Simulation summary

Task: estimate the DFT-LDA result for Sn₃Si₅C₄Ge₄ [Cm] (remark: doubtful: it includes the strain energy of another functional's geometry).
Answer: energy of mixing from Si2CGe and Sn2CGe in the Pmc21 structure -29.71 meV/atom